Simulation summary

two-atom system of uncharged Si and Sb in free space, lowest electronic state found, spin-unrestricted; scalar-relativistic r²SCAN (remark: the basis may hold a barely bound electron too tightly); expectation value of S² (0.4 Å apart): 0.96
two-atom system of uncharged Al and Cr in free space, lowest electronic state found, spin-unrestricted; scalar-relativistic r²SCAN; expectation value of S² (1.6 Å apart): 4.28; expectation value of S² (1.8 Å apart): 9.10; expectation value of S² (2 Å apart): 9.30; expectation value of S² (2.2 Å apart): 9.46; expectation value of S² (2.4 Å apart): 8.94
two-atom system of uncharged Ti and Cs in free space, lowest electronic state found, spin-unrestricted; scalar-relativistic r²SCAN; expectation value of S² (2.2 Å apart): 3.84; expectation value of S² (2.4 Å apart): 3.85; expectation value of S² (2.6 Å apart): 3.83; expectation value of S² (2.8 Å apart): 3.83
an isolated pair of neutral Mo and Cd atoms, lowest electronic state found, spin-unrestricted; scalar-relativistic r²SCAN; expectation value of S² (0.8 Å apart): 2.03; expectation value of S² (0.9 Å apart): 2.03; expectation value of S² (1 Å apart): 2.02; expectation value of S² (1.1 Å apart): 2.02; expectation value of S² (1.2 Å apart): 2.01; expectation value of S² (1.3 Å apart): 2.01